First-principles data

Q: What does r2SCAN+rVV10 give for an F atom (bonded to C; one of 6 alike) of intact adsorbed hexafluoroacetylacetone (enol) on clean Ta(110) surface (coverage 0.81 per nm²)?
A: The length of the F–C bond is 1.34 Å and the z coordinate relative to the highest non-hydrogen atom of the slab without adsorbate is 3.5 Å.

Q: What does RPBE at r2SCAN's lattice give for the (Fᵢ–Be_Si) defect complex in 4H-SiC in P6₃mc (4H polytype, charge 0, Cs symmetry)?
A: The d(F–C) at the defect is 1.508 Å and the d(Be–F) at the defect is 1.538 Å.